Computed values

We ran LDA on a neutral vacant Nb site (8-fold site) in Nb5Ge3 (No. 193) (32-atom supercell, Ge-rich conditions) (remark: doubtful: it includes the strain energy of another functional's geometry) and found that its defect formation energy is 1.1 eV.
When a (100)-oriented slab of RuRh3 (thickness ≈ 8 Å, Os substituted for the outermost Ru) is calculated with HSE06, the theoretical bandgap is 0.0 eV.
When the (110) surface of TaCo4Al5 (P4/mmm) (4.0 Å film) is calculated with HSE06, the electron work function is 4.5 eV.
When ZrTa2Ir2Ga2 (No. 166) is calculated with r2SCAN, the D(E) averaged from about 0.4 eV below to about 0.4 eV above EF is 0.330 states/eV per atom.
We ran r2SCAN on MgCdTe2(010) (No. 12) (8.4-Å-thick slab) and found that its surface energy per unit area is 0.4 J m-2.
When In2Te (Cmcm) is calculated with r²SCAN+SOC (remark: doubtful: it includes the strain energy of another functional's geometry), the E_form is -0.3 eV per atom. Measurements on In2Te (phase not stated) find a formation enthalpy of -19 kcal/mol, or -0.275 eV/atom (298 K).
When a Pd substitutional on Co in a sheet of CoO2 (cobalt dioxide) (site fraction 1/12) is calculated with HSE06 (remark: doubtful: it includes the strain energy of another functional's geometry), the ΔE_sub is 2.1 eV.
We ran PBEsol on a neutral Ga vacancy in Sc2Co3Ga (R-3m) (24-atom cell) and found that its D(E) averaged from about 0.4 eV below to about 0.4 eV above EF is 1.100 states/eV per atom, its spin polarization ratio near the Fermi energy is -36.10 %, its M_tot per cell is 5.879 μB and its max. atomic spin moment ms is 0.833 μB.